First-principles data

crystal	symmetry	system	functional	remark	result
Cs2KYCl6	Fm-3m, cubic	-	PBEsol	-	minimum optical phonon frequency ω_min at the Γ point (imaginary modes negative) -45.70 1/cm; ε∞ (isotropic average) 2.665; orientationally averaged refractive index in the long-wavelength limit 1.632; ne − no 0.000
W4S5Se3	P3m1	-1.5% biaxial strain in the (0001) plane, other dimensions held	GFN1-xTB (tight binding)	-	conduction-band effective mass 0.84 m0
ZrSnSe4	-	sheet	PBE	without LO-TO splitting	highest phonon wavenumber at q = 0 (without LO–TO splitting) 229 1/cm
RbAgSe	F-43m	-	r2SCAN	without LO-TO splitting	highest phonon wavenumber at q = 0 (without LO–TO splitting) 149 1/cm
Cs2Cu2Br5I	Fmm2	on the lattice of Cs2Au2Br5I	PBE	doubtful	directional harmonic mean hole mass ⟨1/mh*⟩⁻¹ 1.967 m0
SmFe2Pb2	I4/mmm, tetragonal	-	PBEsol	-	volume per atom 21.7 Å³/atom
B4Sb2AsP	P-42m, tetragonal	-	PBE+D3(BJ)	doubtful: it includes the strain energy of another functional's geometry	formation enthalpy 0.18 eV per atom
AlB7P8	Imm2, orthorhombic	-	PBE+D2	-	density of states within about 0.4 eV of the Fermi energy 0.052 states/eV per atom
WAs2	I4/mmm	-	r2SCAN+D3(BJ)	-	formation enthalpy 0.26 eV per atom
Cs2Nb2I3Br3	Amm2, orthorhombic	-	r2SCAN	-	conduction-band effective mass 1.44 m0
1T-hafnium disulfide	P-3m1, trigonal	+1.6% equibiaxial strain in (0001), other strain components zero	HSE06@PBE	-	calculated smallest direct gap 2.865 eV
SrPbTi2O6	P4/mmm, tetragonal	-	optB88-vdW	doubtful: it includes the strain energy of another functional's geometry	formation enthalpy -3.15 eV per atom